Calculated properties

| Crystal | Symmetry | System | Method | Remark | Result |
|---|---|---|---|---|---|
| monoclinic Al₂Ga₃As₅(010) surface | Cm | 8.1 Å film | HSE06@PBE | - | EA 3.8 eV |
| monoclinic InAlGa₂AsSb₃ | Cm | - | r2SCAN+rVV10 | doubtful: it includes the strain energy of another functional's geometry | ΔE_f -0.2 eV per atom |
| tetragonal Fe₂WHf(110) surface | P4/mmm | 8.5 Å film | RPBE | doubtful | calculated energy band gap 0.0 eV |
| cubic Si₃N₄ | - | neutral v_N, 28-atom cell, N-rich | LAK | doubtful: it includes the strain energy of another functional's geometry | energy of formation 5.7 eV |